Computed values

CrMn2Ir [P4/mmm] by r2SCAN meta-GGA → ε″ (interband, 0.5 eV) 19, ε″ (interband, 0.75 eV) 19, ε″ (interband, 1 eV) 25, ε″ (interband, 1.25 eV) 31, ε″ (interband, 1.5 eV) 23, ε″ (interband, 2 eV) 21
Sc2Co3Pd [P63/mmc] by r2SCAN meta-GGA → ε″ (interband, 3 eV) 15, ε″ (interband, 5 eV) 8.7
LuOsB2 [Pnma] by r2SCAN meta-GGA → ε″ (interband, 3 eV) 13, ε″ (interband, 5 eV) 10
CaPdZn11 [C2/m] by r2SCAN meta-GGA → ε″ (interband, 3 eV) 12, ε″ (interband, 5 eV) 4.7
Cu2Se [C2/m] by r²SCAN+rVV10 → ε″ (interband, 0.5 eV) 2.6, ε″ (interband, 0.75 eV) 3.2, ε″ (interband, 1 eV) 4.9, ε″ (interband, 1.25 eV) 7.0, ε″ (interband, 1.5 eV) 12, ε″ (interband, 2 eV) 15
Hf2S [P-3m1] by r2SCAN meta-GGA → ε″ (interband, 0.5 eV) 20, ε″ (interband, 0.75 eV) 22, ε″ (interband, 1 eV) 22, ε″ (interband, 1.25 eV) 22, ε″ (interband, 1.5 eV) 21, ε″ (interband, 2 eV) 17
UCuGa [P6_3/mmc] by r2SCAN meta-GGA → ε″ (interband, 0.5 eV) 56, ε″ (interband, 0.75 eV) 49, ε″ (interband, 1 eV) 39, ε″ (interband, 1.25 eV) 38, ε″ (interband, 1.5 eV) 31, ε″ (interband, 2 eV) 25
TbCu4In [F-43m] by r2SCAN meta-GGA → ε″ (interband, 3 eV) 12, ε″ (interband, 5 eV) 7.8
Sc3Zn2Al [P4/mmm] by r2SCAN meta-GGA → ε″ (interband, 3 eV) 13, ε″ (interband, 5 eV) 6.9
RuRh3In4 [P4/mmm] by r2SCAN meta-GGA → ε″ (interband, 3 eV) 11, ε″ (interband, 5 eV) 8.2
Pd2Zn13 [C2/m] by r2SCAN meta-GGA → ε″ (interband, 0.5 eV) 107, ε″ (interband, 0.75 eV) 68, ε″ (interband, 1 eV) 48, ε″ (interband, 1.25 eV) 39, ε″ (interband, 1.5 eV) 35, ε″ (interband, 2 eV) 23
LaAgGa3 [I4mm] by r2SCAN meta-GGA → ε″ (interband, 0.5 eV) 55, ε″ (interband, 0.75 eV) 70, ε″ (interband, 1 eV) 37, ε″ (interband, 1.25 eV) 29, ε″ (interband, 1.5 eV) 28, ε″ (interband, 2 eV) 24
SnVS2 [R-3m] by r2SCAN meta-GGA → ε″ (interband, 3 eV) 8.3, ε″ (interband, 5 eV) 9.1
CaAg2In2 [C2/m] by r2SCAN meta-GGA → ε″ (interband, 3 eV) 10, ε″ (interband, 5 eV) 3.6
Pt2Ga2Al [P-3m1] by r2SCAN meta-GGA → ε″ (interband, 0.5 eV) 20, ε″ (interband, 0.75 eV) 14, ε″ (interband, 1 eV) 8.7, ε″ (interband, 1.25 eV) 13, ε″ (interband, 1.5 eV) 11, ε″ (interband, 2 eV) 14
SrY5S6 [C2/m] by r2SCAN meta-GGA → ε″ (interband, 0.5 eV) 54, ε″ (interband, 0.75 eV) 11, ε″ (interband, 1 eV) 4.2, ε″ (interband, 1.25 eV) 2.2, ε″ (interband, 1.5 eV) 1.5, ε″ (interband, 2 eV) 1.1
La6P5Se [C2/m] by r²SCAN+rVV10 → ε″ (interband, 3 eV) 6.4, ε″ (interband, 5 eV) 7.3
9R Cu by r2SCAN meta-GGA → ε″ (interband, 3 eV) 7.0, ε″ (interband, 5 eV) 7.0
Sc2Ni2Si [Immm] by r2SCAN meta-GGA → ε″ (interband, 3 eV) 11, ε″ (interband, 5 eV) 8.1
Sr2MgPd3As4 [P-4m2] by r2SCAN meta-GGA → ε″ (interband, 3 eV) 7.3, ε″ (interband, 5 eV) 7.4
LaCu3Si2 [C2/m] by r2SCAN meta-GGA → ε″ (interband, 0.5 eV) 57, ε″ (interband, 0.75 eV) 37, ε″ (interband, 1 eV) 30, ε″ (interband, 1.25 eV) 23, ε″ (interband, 1.5 eV) 21, ε″ (interband, 2 eV) 17
YbCd(OH)2Br2 [P3m1] by r²SCAN+rVV10 → ε″ (interband, 0.5 eV) 8.1, ε″ (interband, 0.75 eV) 2.2, ε″ (interband, 1 eV) 1.1, ε″ (interband, 1.25 eV) 0.77, ε″ (interband, 1.5 eV) 0.60, ε″ (interband, 2 eV) 0.83
ZrPd7As2 [I4/mmm] by r2SCAN meta-GGA → ε″ (interband, 0.5 eV) 33, ε″ (interband, 0.75 eV) 20, ε″ (interband, 1 eV) 19, ε″ (interband, 1.25 eV) 15, ε″ (interband, 1.5 eV) 26, ε″ (interband, 2 eV) 29
LaFe [R-3m] by r²SCAN+rVV10 → ε″ (interband, 0.5 eV) 85, ε″ (interband, 0.75 eV) 52, ε″ (interband, 1 eV) 42, ε″ (interband, 1.25 eV) 29, ε″ (interband, 1.5 eV) 25, ε″ (interband, 2 eV) 21
Sr2Al3Ge4 [Cmce] by r2SCAN meta-GGA → ε″ (interband, 0.5 eV) 60, ε″ (interband, 0.75 eV) 41, ε″ (interband, 1 eV) 31, ε″ (interband, 1.25 eV) 22, ε″ (interband, 1.5 eV) 25, ε″ (interband, 2 eV) 31
Ag4Se2S [C2/m] by r2SCAN meta-GGA → ε″ (interband, 0.5 eV) 6.4, ε″ (interband, 0.75 eV) 5.8, ε″ (interband, 1 eV) 6.5, ε″ (interband, 1.25 eV) 6.1, ε″ (interband, 1.5 eV) 6.0, ε″ (interband, 2 eV) 6.6
CaRh2IrGa4 [R-3m] by r2SCAN meta-GGA → ε″ (interband, 3 eV) 11, ε″ (interband, 5 eV) 5.5
Y3Au4Ga4 [Immm] by r2SCAN meta-GGA → ε″ (interband, 0.5 eV) 69, ε″ (interband, 0.75 eV) 52, ε″ (interband, 1 eV) 30, ε″ (interband, 1.25 eV) 21, ε″ (interband, 1.5 eV) 21, ε″ (interband, 2 eV) 12
CoRh2IrO8 [P2/m] by r²SCAN+U → ε″ (interband, 3 eV) 6.4, ε″ (interband, 5 eV) 6.5
Ca2AgN [R3m] by r2SCAN meta-GGA → ε″ (interband, 0.5 eV) 20, ε″ (interband, 0.75 eV) 36, ε″ (interband, 1 eV) 39, ε″ (interband, 1.25 eV) 13, ε″ (interband, 1.5 eV) 5.8, ε″ (interband, 2 eV) 5.6
SrMg2Rh [Cmcm] by r2SCAN meta-GGA → ε″ (interband, 3 eV) 7.2, ε″ (interband, 5 eV) 2.9
TbNi3Ga2 [P6/mmm] by r2SCAN meta-GGA → ε″ (interband, 3 eV) 11, ε″ (interband, 5 eV) 7.4